DFT results

Formula  Case  Method  Remark  Core-level O 1s binding-energy shift (relative to the mean line inside the amorphous HfO2 without the defect) [eV]
a-HfO2 on a-SiO2  O atom (bonded to 1 Si at 1.64 Å and 2 Hf at 2.19 to 2.22 Å; 4.5 Å from the defect's centre; 0.9 Å into the amorphous HfO2 from the interface) at an O vacancy (charge 0; 3.1 Å into the amorphous SiO2 from the interface) in a stack  r2SCAN ΔSCF on HSE06 geometries  atoms' shifts narrowly missed their lab check; one small model of the interface  0.89